Q: What does DFT-LDA give for CaMgAg [I4mm, no. 107] (remark: doubtful)?
A: The electronic DOS in a window of about ±0.2 eV centered on the Fermi energy is 0.510 states/eV per atom.

Task: estimate the r2SCAN+SOC result for Sr2SnPbSi [Pm, no. 6] (lattice fixed to that of Sr2SnSiGe).
Answer: electronic DOS in a window of about ±0.2 eV centered on the Fermi energy 0.290 states/eV per atom